Computed values

MS2 gives NiSi in Pmmn (-4.5% uniaxial strain along [001], other dimensions held) a DOS near EF (about ±0.2 eV) of 0.240 states/eV per atom, a mean Fermi velocity ⟨vF⟩ of 6.191 10⁵ m/s, a strain-induced change in total energy of 38.89 meV per atom and a uniaxial stress σ (positive in tension) of -26.63 GPa.
DFT-PBEsol predicts that Co2NiCu in Pmm2, orthorhombic has a maximum first-shell Ni–neighbour separation r_max of 2.474 Å.
DFT-PBEsol predicts that SrSnN2 in P4/nmm, tetragonal (at 20 GPa) has an atomic volume of 14.3 Å3/atom.
MACE-MPA-0 (machine-learned potential) gives TiMo in Cmmm, orthorhombic (+1% uniaxial deformation along [001]) an atomic volume of 16.0 Å3/atom.